DFT results

Calculations on an interstitial F atom (Fᵢ) in Sc₅As₄Te (space group #71) with LDA yield a binding energy of one added F atom of 2.41 eV, a volume that one added F atom takes up of 10.9 Å³ and a change of the cell's net moment with one F atom added of 0.00 μB.

With r2SCAN+rVV10, without spin-orbit coupling, at 300 K, we obtain for Ga₄CdAs₄S (space group #160) a density-of-states mass of the electrons of 0.07 mₑ and a density-of-states mass of the holes of 1.18 mₑ.

With r2SCANh, we obtain for Mg7Hg8RhO16 (space group C2/m) a calculated band gap of 0.0 eV.

Calculations on MoTi₂C₃ (space group #62) with r2SCAN yield an energy of formation of -0.7 eV/atom.

With r2SCAN+U, we obtain for ZnMnSiO4 (space group R-3) a volume of 13 Å³/atom.

With r2SCAN, we obtain for the (110) surface of Sr6In2O (space group Fm-3m) an adsorption energy of whole N2 in r2SCAN of -2.11 eV.

With r2SCAN, we obtain for Al₂Tc₃Si₄ (space group #5) a shear modulus of 127 GPa and a Young's modulus of 317 GPa.

Calculations on Sr2La2O5 (space group C2/c) with r2SCAN yield a density of 5.62 g/cm³, an energy above competing phases of 57 meV/atom and a cohesive energy of 6.16 eV/atom.

With r2SCAN, we obtain for the (120) facet of ordered Mg₀.₂Hg₀.₈Te (space group #82) an adsorption energy of whole H2 in r2SCAN of -0.08 eV.

With r2SCAN+rVV10, we obtain for Li₅SbO₅ (space group #12) a volume of 10 Å³/atom.

With r2SCAN, we obtain for an interstitial Co atom (Coᵢ) in Hf₃BN₂ (space group #71) a binding energy of one added Co atom of -4.79 eV, a volume that one added Co atom takes up of 15.8 Å³ and a change of the cell's net moment with one Co atom added of 0.00 μB.

With r2SCAN, we obtain for Ru₂Bi₅O₁₂ (space group #12) a density of 8.73 g/cm³, an energy above competing phases of 22 meV/atom and a cohesive energy of 4.29 eV/atom.